DFT results

metathesis reaction SnH₂Cl₂ + AlH₃ → SnH₃Cl + AlH₂Cl in the gas phase / r²SCAN-D4//ωB97X-D3(BJ) (remark: not checked against measurements; part of the path wasn't followed, so the barrier may be higher) / H(TS) − ΣH(isolated reactants) at 298 K for the singlet path -63.0 kJ/mol